Computed values

Compound & Space group & Functional & Result \\
\hline
TaNiTi$_{2}$ & P4/mmm & DFT (PBEsol) & second-order elastic constant C$_{13}$ 162.0 GPa; second-order elastic constant C$_{33}$ 157.7 GPa; second-order elastic constant C$_{44}$ 81.48 GPa; ħω_p (directional average) 4.492 eV; ħω_p,ab 4.987 eV; Drude ħω_p (c-axis component) 3.285 eV \\
GaAl$_{2}$BN$_{4}$ & I-42m & DFT (PBEsol) & second-order elastic constant C$_{13}$ 171.3 GPa; second-order elastic constant C$_{33}$ 347.1 GPa; second-order elastic constant C$_{44}$ 202.8 GPa; ν (Hill average) 0.237; empirically predicted hardness H$_{V}$ 22.23 GPa; longitudinal sound speed in the polycrystalline material 10.05 km s⁻¹ \\